Computed values

## A15 V3Au (space group Pm-3n), La substituting for V, 1 in 24
DFT-r2SCAN results
D(E) averaged from about 0.4 eV below to about 0.4 eV above EF: 1.239 states/eV per atom